Calculated properties

DFT-PBEsol gives NaLiMg₂F₆ (Amm2) (remark: doubtful: the cell and its end members may not have kept one structure) a mixing energy relative to NaMgF₃ and LiMgF₃ in the Cmcm structure of 6.055 meV/atom.